B3LYP-D4/C-PCM with no outer waters gives [Ce(C₃H₅O₃)(H₂O)₇]2+ in water (tricapped trigonal prismatic, doublet, ligand bound by 1 alcohol OH and 1 carboxyl O, protonated at coordinated alcohol O; ligand, in any protonation state: L-lactate) a max. harmonic vib. freq. of 3839 1/cm.
B3LYP-D4/C-PCM with no outer waters gives [Co(H₃SiO₄)(OH)(H₂O)₄]+ (solvent: water) (octahedral, singlet, ligand bound by 1 O, protonated at O ×3; ligand, in any protonation state: silicate) a max. harmonic vib. freq. of 3809 1/cm.